First-principles data

When NbO(PO4) (Pna21) is calculated with r2SCAN, the density is 3.33 g/cm³.
When Ba2InF8 (C2/m) is calculated with r2SCAN, the density is 5.38 g/cm³.
We ran r2SCAN on B19 NbPt and found that its density is 14.7 g/cm³.
We ran r2SCAN on IrGaB (Cmcm) and found that its density is 12 g/cm³.
When Sr2Pt3Ga4Ge (P-4m2) is calculated with r2SCAN, the density is 9.20 g/cm³.
We ran r2SCAN+U on Sr2NiIrO6 (Fm-3m) and found that its density is 7.11 g/cm³.
We ran r2SCAN on Ba2Rh3PdSb4 (P-4m2) and found that its density is 8.32 g/cm³.
When Ba2NiPdZn6 (Fm-3m) is calculated with r2SCAN, the density is 6.23 g/cm³.
We ran r2SCAN on ordered MgIn1.5Ga0.5 (Pmm2) (remark: elastically unstable) and found that its density is 5.57 g/cm³.
When KPbVO4 (Pnma) is calculated with r2SCAN, the density is 5.32 g/cm³.
We ran r2SCAN+rVV10 on Ba3AuO (C2/m) and found that its density is 5.86 g/cm³.
When CsBBr4 (Cmcm) is calculated with r2SCAN+rVV10, the density is 3.27 g/cm³.
When LaAu8Ga4 (I4/mmm) is calculated with r2SCAN, the density is 14 g/cm³.
When BaCuMnS3 (Cmcm) is calculated with r2SCAN, the density is 4.73 g/cm³.
We ran r2SCAN on Ba2ZrW2N6 (R-3m) and found that its density is 6.87 g/cm³.
We ran r2SCAN+rVV10 on RbLi2(NH2)3 (Cmcm) and found that its density is 2.04 g/cm³.